Simulation summary

With HSE06 on r2SCAN geometries, we obtain for rhombohedral InGaZnO$_4$ (R3m) with Nb substituting for 11.1% of the In (1.4×10²¹ dopants per cm³) (Ga and Zn on separate crystal planes, periodically arranged neutral dopants, cell fixed to the undoped r2SCAN one, site point group m, spin-orbit interaction omitted) (remark: not checked against measurements; another form is close in energy, and other methods may prefer it) a mean energy of the majority-spin Nb d level in the conduction band (above the valence band edge) of 4.68 eV, a bottom of the majority-spin Nb d level in the conduction band (above the valence band edge) of 4.62 eV, a top of the majority-spin Nb d level in the conduction band (above the valence band edge) of 4.71 eV, a filling of the majority-spin Nb d level in the conduction band of 0.0 % and a share on Nb of the majority-spin Nb d level in the conduction band of 74 %.